Simulation summary

r2SCAN meta-GGA predicts that the O_i–Si_Hf center in o-hafnium(IV) oxide (space group Pca2_1, No. 29) (remark: the host may rearrange around O_i(+2)) has a pairing energy (Si_Hf^{0} + O_i^{+2} -> (Si_Hf-O_i)^{+2}, positive = bound) of 1.31 eV.